{"formula": "Ag2Au3S3", "sg": "C2, No. 5", "xc": "r2SCAN+rVV10", "density of electronic states at εF [per eV per atom]": 0.49}
{"formula": "MgHfCo2", "sg": "P4/mmm, No. 123", "xc": "DFT (r2SCAN)", "N(EF) with SOC [per eV per atom]": 0.29, "E_coh (SOC) [eV per atom]": 4.41}
{"formula": "TlBiCdCl6", "sg": "P-31c", "xc": "r2SCAN+rVV10", "electron DOS effective mass [m_0]": 3.7, "CB effective density of states at 300 K [cm⁻³]": 1.8e+20, "energy separation to the next conduction band [eV]": 0.00, "effective mass of holes [m_0]": 1.4, "valence-band density-of-states effective mass [m_0]": 1.3, "300 K effective density of valence-band states NV [cm⁻³]": 3.7e+19}
{"formula": "C10H8AgN2O10V4", "sg": "P-1, No. 2", "xc": "r2SCAN+rVV10", "free-carrier plasma frequency [eV]": 0.62, "root-mean-square Fermi velocity [×10⁵ m/s]": 1.59, "resistivity–mean free path product (ρλ) [×10⁻¹⁶ Ω m²]": 208, "minimum plasma frequency [eV]": 0.01, "maximum plasma energy ħω_p [eV]": 1.06, "resistivity × MFP along the best axis [×10⁻¹⁶ Ω m²]": 70.2}
{"formula": "Sc6Sb3TeSe2", "sg": "C2/m, No. 12", "xc": "DFT (r2SCAN)", "average volume of scandium atoms by Bader partitioning [Å^3]": 12.1, "average volume of antimony atoms by Bader partitioning [Å^3]": 37.3, "average volume of tellurium atoms by Bader partitioning [Å^3]": 37.2, "average volume of selenium atoms by Bader partitioning [Å^3]": 31.6}
{"formula": "CaMgPtSn", "sg": "Cmc21", "xc": "DFT (r2SCAN)", "average volume of calcium atoms by Bader partitioning [Å^3]": 14.5, "average volume of magnesium atoms by Bader partitioning [Å^3]": 7.4, "average volume of platinum atoms by Bader partitioning [Å^3]": 34.2, "average volume of tin atoms by Bader partitioning [Å^3]": 32.6}
{"formula": "BaCdGa4O8", "sg": "Imm2, No. 44", "xc": "r2SCAN shifted to the HSE06 gap", "direct optical absorption onset E_onset at 1 μm⁻¹ [eV]": 4.14, "theoretical offset of the absorption onset above the band gap [eV]": 0.09, "direct optical absorption onset E_onset at 10 μm⁻¹ [eV]": 4.76, "589 nm absorption coefficient due to k-conserving transitions [per μm]": 0.00, "maximum theoretical PV efficiency for a 0.5-micrometer-thick absorber (direct absorption only) [%]": 0.0}
{"formula": "BiRhSbO6", "sg": "P-31c, No. 163", "xc": "DFT (r2SCAN)", "Bi 6s PDOS at EF (states/eV/Bi atom)": 0.086, "Bi 6p PDOS at EF (states/eV/Bi atom)": 0.046, "Rh 4d PDOS at EF (states/eV/Rh atom)": 2.27, "Sb 5s PDOS at EF (states/eV/Sb atom)": 0.022, "Sb 5p PDOS at EF (states/eV/Sb atom)": 0.028, "O 2p PDOS at EF (states/eV/O atom)": 0.33}
{"formula": "C12H8BrClN2O4", "sg": "P-1, No. 2", "xc": "DFT (r2SCAN)", "band gap Eg neglecting spin-orbit coupling (r2SCAN) [eV]": 2.44}
{"formula": "KGeTaS5", "sg": "P-1, No. 2", "xc": "DFT (r2SCAN)", "S 3p electron count per atom (filled states)": 4.6, "mean energy of the filled sulfur 3p states measured from the valence band edge [eV]": -2.04}
{"formula": "CaYAg10", "sg": "Pmmm", "xc": "DFT (r2SCAN)", "average volume of calcium atoms by Bader partitioning [Å^3]": 15.7, "average volume of yttrium atoms by Bader partitioning [Å^3]": 18.4, "average volume of silver atoms by Bader partitioning [Å^3]": 21.2}
{"formula": "Nb2NiRh3", "sg": "Cmmm, No. 65", "xc": "DFT (r2SCAN)", "unscreened plasma energy of the conduction electrons [eV]": 3.63, "lowest of the three principal unscreened plasma energies [eV]": 3.42, "energy of the lowest plasmon mode [eV]": 9.82, "solar-weighted absorptance of an optically thick sample [%]": 37, "daylight transmittance of a 10 nm film [%]": 10, "hyperbolic spectral bandwidth Δ(ħω) [eV]": 0.00}